Computed values

Calculations on a vacancy of In beside an adatom of H in free-standing monolayer InSe with hybrid DFT (HSE06) (remark: such sites, shapes and spins missed their lab check) yield a height of the H atom above the sheet's outer atomic plane (charge -2) of 0.99 Å and a Bader charge of the H atom (charge -2) of -0.08 e.